Computed values

Sr2LaMoO6 (space group P21/c) by r2SCAN+U shifted to the HSE06 gap -> principal refractive index at 589 nm (axis inclined 27° to c) 2.18, 589 nm refractive index along an indicatrix axis inclined at 20° to b 2.22, refractive index at 589 nm for light polarized at 53° to a 2.26